| Crystal | Case | Theory | Remark | Result |
|---|---|---|---|---|
| outward H diffusion at the Si-terminated (112) surface of tetragonal MoSi2 | the most weakly bound atom of an adsorbed layer of 9.7 H atoms/nm² (8 per cell), with the others left on the surface, from its most stable site up to 2.15 Å deep to that on the surface, no tunneling | rev-vdW-DF2 + harmonic transition-state theory | not checked against measurements | log10 of the rate coefficient in 1/s at 200 °C 9.4; log10 of the rate coefficient in 1/s at 300 °C 10.1; log10 of the rate coefficient in 1/s at 400 °C 10.6 |
| gas-phase reaction SiI3OCH(CH2N(CH3)2)(CH3) → CH3N(CH3)CH2CHCH2 + SiI3OH | - | transition-state theory on ωB97M-V//PBE0-D3(BJ) with Lindemann falloff | this method missed its lab check on main-group rates | log10 k (s⁻¹) at 300 °C in 100 Pa N2 -6.1 |
| inward diffusion of Cl at the Si-terminated NiSi2(111) surface | 2.0 Cl atoms/nm², from its most stable site on the surface to that up to 2.58 Å deep | r²SCAN+rVV10 + harmonic transition-state theory on rescaled rev-vdW-DF2 geometries and vibrations | not checked against measurements; a lower route may have been missed; rough, as the saddle is mainly a motion of other atoms; the saddle leads to a state with a displaced host atom | log10 of the rate coefficient in 1/s at 200 °C -59.4; log10 of the rate coefficient in 1/s at 300 °C -47.0; log10 of the rate coefficient in 1/s at 400 °C -38.3 |
| O diffusion into the Ru(0001) surface | initial state: most stable surface site, final state: most stable subsurface site down to 2.15 Å, moving atom: the most weakly adsorbed of 3 O per cell (5.2 nm⁻²), others remain adsorbed | BEEF-vdW + harmonic transition-state theory on rescaled rev-vdW-DF2 geometries and vibrations | not checked against measurements | log10 of the rate coefficient in 1/s at 200 °C -27.1; log10 of the rate coefficient in 1/s at 300 °C -20.1; log10 of the rate coefficient in 1/s at 400 °C -15.2 |